First-principles data

Formula & Space group & System & Theory & Remark & Net spin moment of the cell [μB] & Largest spin moment on one atom [μB] \\
\hline
GeSiO4 & Cm, #8 & B-for-Ge substitution, 25% B-doped & GGA-PBEsol & - & 1 & 0.222 \\
Ca2MnBr6 & P-31m, #162 & neutral Ar interstitial, 27-atom supercell & r2SCAN+rVV10 & - & 15 & 4.571 \\
P2S5 & C2/c, #15 & Ge-for-P substitution, 1 in every 8 substituted & r2SCAN+D3(BJ) & - & 1 & 0.365 \\
In2SSe2 & - & As substituting for Se (site 1 of 2) in a sheet, 1 in 8 & GGA-PBEsol & - & 1 & 0.440 \\
Ba2ZrTiO6 & P4mm & neutral Zr interstitial, 30-atom cell & PBEsol+U & doubtful: the moment doesn't fit the electron count, so bands are partly filled on this k-mesh & 1.778 & 0.839 \\
V5S8 & C2/m, #12 & P-for-vanadium substitution (site 1 of 3), 20% P-doped & HSE12s & - & 7.121 & 1.805 \\
MgO2 & Pa-3 & Ag substituting for Mg, 1 in 16 & AM05 & - & 0.999 & 0.364 \\
CuAlF6 & R-3 & neutral H interstitial, 32-atom cell & BLYP & - & 7 & 1.012 \\